First-principles data

Within HSE06 + one-dimensional multiphonon theory, a nitrogen–aluminum divacancy in wurtzite AlN (P6_3mc) (total magnetic moment 0 μB for q = +2 and 1 μB for q = +1) (remark: the spin is unsure; may be a broken-symmetry spin state; the carrier moves to other atoms on the way, and a lower barrier may exist; the carrier changes its orbital on the way; such values missed their lab check badly, and real capture can be far faster) is found to have a σ_p (direct multiphonon, 300 K, q = +1) of 6.2e-21 cm², a σ_p (direct multiphonon, 150 K, q = +1) of 6.3e-22 cm², a σ_p (direct multiphonon, 450 K, q = +1) of 2.2e-20 cm², a direct multiphonon rate coefficient for hole capture at T = 300 K into the defect with initial charge q = +1 of 5.8e-14 cm³/s and an activation energy of the hole capture cross section near 300 K for charge state +1 of 0.08 eV.

Within r²SCAN, a substitutional La impurity at the Ca site in cubic CaF2 (total spin moment of 1 μB in the 0 charge state and 0 μB in the -1 charge state, with a metastable structure in the -1 charge state) (remark: one charge would lose its carrier to a band; such values missed their lab check) is found to have an energy released on relaxing charge state 0 from the equilibrium geometry of charge state -1 to its own of 1.25 eV, a Huang-Rhys parameter for charge state 0, from the relaxed geometry of charge state -1 of 28, an effective mode energy in charge state 0, one-dimensional 0/-1 configuration coordinate of 37 meV, an effective mode energy in charge state -1, one-dimensional 0/-1 configuration coordinate of 34 meV and a photoluminescence linewidth at 0 K for recombination of a valence-band hole with the defect in charge state -1 of 0.59 eV.

the gas-phase protolysis Cu(acac)2 + (CH3)3CNH2 → Cu((CH3)3CNH)(acac) + Hacac (Hacac: acetylacetone (enol), acac: acetylacetonate) was studied in ωB97X-D3(BJ), where its Cu-N bond length in the first product (bond formed by the reaction) equals 1.80 Å, its first-product Mayer bond order for the newly created Cu–N bond equals 1.07, its partial atomic charge (Hirshfeld) on Cu in product 1 equals 0.51 e, its H-O distance (new bond, second product) equals 1.01 Å and its MBO(H–O) for the new bond in the second product equals 0.86.

An O atom (bonded to 1 In and 2 Ga; 3.73 Å from the defect) at an O vacancy with one H 2.2 Å away (charge -1; as H on metal; the missing O was bonded to 2 In and 2 Ga; the metals nearest to the vacant site are In at 1.5 Å, Zn at 1.7 Å, In at 2.3 Å, Ga at 2.8 Å and Ga at 3.7 Å) in amorphous oxide with a metal composition of In:Ga:Zn = 4:2:3 was studied in LAK on r²SCAN geometries (remark: such values missed their lab check; a learned potential made the glass; metals trap two of the electrons, and in HSE06 such forms are almost never as stable as charge +1; the sign means little, as η is near 1), where its ¹⁷O quadrupole coupling constant (C_Q) equals 2.97 MHz.

Within transition-state theory on r²SCAN+rVV10, one N2 molecule in borosilicate glass with four B to 15 Si (modelled as Si30B8O72) (at one cell's bottleneck, in a ring of 8 Si, 2 B and 10 O atoms, centred 1.86 Å from the nearest atom of the undisturbed glass, closest contact N to O 2.54 Å) (remark: not checked against measurements; the glass is a bond-switching model; may hold only below about 10^5 Pa; uncertain by an order of magnitude or more; a real film may be far more permeable) is found to have a cell-specific log10 permeability (mol/(m s Pa), dilute gas, T = 25 °C) of -33.8.

Within r²SCAN on r²SCAN+rVV10 geometries, a surface Pd atom (bonded to 9 Pd, and to N of the adsorbate; 0.1 Å above the adsorbate-free surface's top heavy atom; one of 2 alike) beside intact adsorbed SiMe2(NMe2)2 on bare Pd(111) (coverage 0.95 per nm²) is found to have a Pd Bader charge (ground state) of 0.09 e and a final-state Bader charge of Pd, including the core-hole charge of 0.24 e.

An O atom (bonded to 3 In and 1 Zn; 3.56 Å from the defect) at interstitial H (charge +1; as a hydroxyl; nearest metals In at 2.6 Å, In at 2.7 Å, In at 2.8 Å, Zn at 3.0 Å and In at 3.1 Å) in amorphous ternary oxide containing indium and zinc in a mole ratio of 1 to 1 was studied in r²SCAN (remark: not checked against measurements; a learned potential made the glass; without the cell's charged background, about 0.2 eV higher per unit of positive charge; with the core hole its sign may differ), where its initial-state O 1s core-level shift (CLS) from the mean O binding energy in the defect-free film equals 0.63 eV and its initial-state contribution to the O 1s binding energy shift, referenced to the same atom with no defect present equals 0.17 eV.

Within LAK on r²SCAN geometries, an O atom (bonded to 2 In, 1 Ga and 1 Zn at 1.87 to 2.20 Å) in amorphous oxide with a metal composition of In:Ga:Zn = 3:2:1 (pristine structure from quench run 8) (remark: such values missed their lab check; a learned potential made the glass) is found to have a ¹⁷O quadrupole coupling constant (C_Q) of -2.57 MHz.